Calculated properties

Al3 Ga1 P4 in #215, strontium-on-aluminum substitution (SrAl), alloy with ordered site occupancies; hybrid DFT (HSE06) (remark: not checked against measurements); transition level ε(+1/0) measured from the VBM 0.19 eV; donor ionization energy (+1/0) 2.11 eV; acceptor ionization energy (0/-1) 0.68 eV; transition level ε(0/-1) measured down from the CBM 1.63 eV
Al7 In1 N8 in #8, rhenium-on-aluminum substitution (ReAl), atomically ordered alloy, substitution at the 4b Wyckoff site, 4 neighbouring N atoms, average site–N distance 1.90 Å; hybrid DFT (HSE06) (remark: spin-orbit coupling matters here, and is left out; less sure for a partly filled d or f shell; the host's gap may be too narrow); acceptor ionization energy (0/-1) 3.90 eV; transition level ε(0/-1) measured down from the CBM 0.64 eV
interstitial Ga in a-SiOₓ with stoichiometry parameter x = 1.75, mean over the most stable site of each cell; r²SCAN+rVV10 on r²SCAN geometries (remark: not checked against measurements; the glass is a bond-switching model; a charge between them is left out, as it didn't stay on the guest; inside a band); transition level ε(+3/+1) measured from the VBM -0.13 eV
Pb2ZrTiO6 in R3m, interstitial Co; G0W0 from r²SCAN + r²SCAN relaxation energies (remark: a lower state may be missing; less sure for a partly filled d or f shell; the carriers may be the host's own; a charge may not be stable; the host's gap is unsure; not converged with the cell's size; not checked against measurements); acceptor ionization energy (0/-1) 3.56 eV
an extra Ru atom in amorphous CaMgSi2O6, mean over cells' lowest sites; PBEsol on r²SCAN geometries (remark: not checked against measurements; a learned potential made the glass); transition level ε(+4/+3) measured from the VBM 0.44 eV; transition level ε(+3/+2) measured from the VBM 1.18 eV; transition level ε(+2/0) measured from the VBM 2.50 eV; acceptor ionization energy (0/-1) 2.72 eV
GaAl7N8 in Cm, vanadium (V, which isn't a vacancy) on Al's site, an ordered alloy, on the 4b site with 4 N neighbours at a mean 1.89 Å; DD-RSH-CAM (remark: less sure for a partly filled d or f shell; this method missed its lab check); transition level ε(+2/+1) measured from the VBM 1.31 eV; transition level ε(+2/+1) measured down from the CBM 4.67 eV; transition level ε(+1/0) measured from the VBM 2.32 eV; donor ionization energy (+1/0) 3.67 eV; acceptor ionization energy (0/-1) 5.15 eV; transition level ε(0/-1) measured down from the CBM 0.84 eV
4H-SiC in P63mc, P on C's site next to interstitial C, on the quasi-cubic site of C, net spin 1 μB at charge +2 and 0 μB at charge +1, in a metastable form at charge +1; DFT (r2SCAN) (remark: the pair isn't bound at some charges; this method missed its lab check); transition level ε(+2/+1) measured from the VBM 0.87 eV; transition level ε(+2/+1) measured down from the CBM 1.74 eV
Hf1 O4 Zr1 in #7, iron-on-hafnium substitution (FeHf), net spin moment: 5 μB for charge -1, 4 μB for charge -2; DFT (r2SCAN) (remark: this method missed its lab check); transition level ε(-1/-2) measured from the VBM 2.94 eV; transition level ε(-1/-2) measured down from the CBM 1.52 eV
V_Se–Rh_Pt defect complex in free-standing 1L 1T-PtSe2; dielectric-dependent range-separated hybrid r²SCAN (remark: such values missed their lab check); transition level ε(+1/0) measured from the VBM 0.52 eV; donor ionization energy (+1/0) 1.96 eV; position of the +1/0 defect transition level relative to E_vac -5.92 eV; acceptor ionization energy (0/-1) 1.46 eV; transition level ε(0/-1) measured down from the CBM 1.01 eV; position of the 0/-1 defect transition level relative to E_vac -4.98 eV
Ge, substitutional nickel (NiGe), lowest-energy configuration for each charge state; DFT (r2SCAN) (remark: the spin is unsure); acceptor ionization energy (0/-1) 0.17 eV; pressure coefficient of ε(0/-1) − EV -2 meV/GPa; pressure coefficient of the depth of the (0/-1) charge transition level below the conduction band edge 49 meV/GPa; vs experiment: Ge (Fd-3m): defect level above the valence band 0.23 eV (for Ni, acceptor, 0/-, substitutional)
Al4 As1 Sb3 in #215, lithium-on-aluminum substitution (LiAl), alloy with ordered site occupancies; DD-RSH-CAM (remark: spin-orbit coupling matters here, and is left out); transition level ε(-1/-2) measured from the VBM 0.54 eV; transition level ε(-1/-2) measured down from the CBM 0.93 eV
monoclinic ZrO2 in #14, aluminum–nitrogen complex (AlZr–NO), lowest-energy configuration for each charge state; hybrid DFT (HSE06) (remark: not checked against measurements); transition level ε(+3/+2) measured from the VBM 1.70 eV; pressure coefficient of ε(+3/+2) − EV -20 meV/GPa; pressure coefficient of the depth of the (+3/+2) charge transition level below the conduction band edge 17 meV/GPa